Computed values

At the r2SCAN level, a (110)-oriented surface of L21 Co2MnAl (Co2MnAl termination above Co2MnAl) shows a μ_loc (topmost Co atoms) of 1.52 μ_B and a μ_loc (topmost Mn atoms) of 3.41 μ_B.
At the r2SCAN+rVV10 level, a (011)-oriented surface of Cs2Mn3Te4 [Ibam, orthorhombic] (Mn termination above Te) shows a μ_loc (topmost Mn atoms) of 4.32 μ_B.